According to HSE06, a V_Si defect in the near-interface region of SiO2-on-Si0.75Ge0.25(110) with Si0.75Ge0.25 pseudomorphically strained to Si (depth in Si0.75Ge0.25 = 2.9 Å relative to interface 1, first-shell neighbours 2×Ge, 2×Si) (remark: one site in one model; a metastable level; the carrier is trapped on other atoms nearby; this method missed its lab check) has a thermodynamic charge-state transition energy (-1/-2) from the valence band top of Si0.75Ge0.25 of 0.70 eV, a (-1/-2) charge transition level below the CBM of Si0.75Ge0.25 of 0.19 eV, an E_t − E_v (-1/-2), a-SiO2 of 4.52 eV and a depth of the (-1/-2) defect level below the conduction band edge of amorphous SiO2 of 2.95 eV.